Simulation summary

| compound | system | theory | remark | result |
|---|---|---|---|---|
| reaction Ru(cymene)(chd)* + O* → Ru(cyclo[CH2CHCHCHCHCH])(cymene)* + OH* on Ru(0001) | chd: 1,3-cyclohexadiene, cymene: p-cymene | optB88-vdW//rev-vdW-DF2 | the same calculation in rev-vdW-DF2 missed its lab check | barrier height from the separately adsorbed reactants 1.70 eV |
| the reaction CH2CHC(O)CHCHCHC* + O* → CH2CHC(O)CHCCHC* + OH* on Rh(111) | - | rev-vdW-DF2 | this method missed its lab check | barrier height from the separately adsorbed reactants 1.58 eV |
| the reaction CH2CHCH2* + O* → CH2CCH2* + OH* on Mo(321) | - | RPBE//rev-vdW-DF2 | - | barrier height from the separately adsorbed reactants 1.84 eV |
| Al(C₂H₅)₃Cl* + Ti(CH₃)Cl₂* → Al(C₂H₅)₂Cl* + Ti(C₂H₅)(CH₃)Cl₂* step on the (110) surface of Al₃Ti with Al termination | - | rev-vdW-DF2 | this method missed its lab check; the saddle is only one stage's, and another may be higher; the barrier may be too low, as DFT didn't follow the whole path; DFT didn't follow the whole path | barrier height from the separately adsorbed reactants 0.44 eV |
| the reaction CoCl2* + H* → CoCl* + HCl* on Co/Si-terminated CoSi(100) | - | RPBE//rev-vdW-DF2 | - | barrier height from the separately adsorbed reactants 1.41 eV |
| reaction Si3H8* + Cl* → SiH3SiH2SiH2* + HCl* on Ni/Si-terminated NiSi(010) (axes b < a < c) | - | rev-vdW-DF2 | this method missed its lab check; an adsorbate has partly split | barrier height from the separately adsorbed reactants 1.22 eV |
| the reaction H2* + Br* → HBr* + H* on Al/Sc-terminated Al3Sc(111) | - | r2SCAN+rVV10//rev-vdW-DF2 | the same calculation in rev-vdW-DF2 missed its lab check | barrier height from the separately adsorbed reactants 1.40 eV |
| reaction NH₃* + F* → NH₂* + HF* on Ir(111) precovered with 13.6 F per nm² | supercell area of 1.03 nm² | RPBE//rev-vdW-DF2 | only an estimate, as no saddle converged | barrier height from the separately adsorbed reactants 1.25 eV; ΔΔE_TS (covered − clean, each vs. gas phase) -0.66 eV |
| TaBr₅* + SiI₃* → TaBr₄* + SiBrI₃* step on the (101̄2) surface of TaSi₂ with Si termination | - | r2SCAN+rVV10//rev-vdW-DF2 | the same calculation in rev-vdW-DF2 missed its lab check; the barrier may be far too high, as the path may not begin at the reactant's lowest pose; only an estimate, as no saddle converged | barrier height from the separately adsorbed reactants 1.06 eV |
| Co(CH₃)Cl* + H* -> CoCl* + CH₄* on Co (0001) | - | rev-vdW-DF2 | this method missed its lab check; the saddle is only one stage's, and another may be higher; DFT didn't follow the whole path | barrier height from the separately adsorbed reactants 0.80 eV |
| reaction MoOCl4* + Si* → MoOCl3* + SiCl* on Mo/Si-terminated tetragonal MoSi2(110) | - | optB88-vdW//rev-vdW-DF2 | the same calculation in rev-vdW-DF2 missed its lab check; the barrier may be too low, as DFT didn't follow the whole path | barrier height from the separately adsorbed reactants 0.84 eV |
| Langmuir–Hinshelwood step TiBr₂* + H* → TiBr* + HBr* on the Al-terminated (110) face of γ-TiAl | - | optB88-vdW//rev-vdW-DF2 | the same calculation in rev-vdW-DF2 missed its lab check | barrier height from the separately adsorbed reactants 2.52 eV |
| surface step NH* + O* → OH* + N* over Al/Ir-terminated IrAl(110) | - | rev-vdW-DF2 | this method missed its lab check | barrier height from the separately adsorbed reactants 1.58 eV |
| TiBr₄* + SiCl₃* -> TiBr₃* + SiBrCl₃* on Si-terminated C54-TiSi₂ (111) | - | optB88-vdW//rev-vdW-DF2 | the same calculation in rev-vdW-DF2 missed its lab check; close to its periodic image, so may depend on the cell's size; further bonds break past the saddle | barrier height from the separately adsorbed reactants 1.53 eV |
| surface reaction N₂H₄* + Cl* ⟶ NH₂NH* + HCl* on the Hf/N-terminated HfN(100) slab | - | rev-vdW-DF2 | this method missed its lab check; the program warned about an electronic state; freeing the products takes more than this barrier; probably too high; only an estimate, as no saddle converged; a reactant or product has no intact minimum | barrier height from the separately adsorbed reactants 1.72 eV |
| the reaction TiCl4* + H* → TiCl3* + HCl* on Si-terminated TiSi(210) (axes b < c < a) | - | RPBE//rev-vdW-DF2 | - | barrier height from the separately adsorbed reactants 1.35 eV |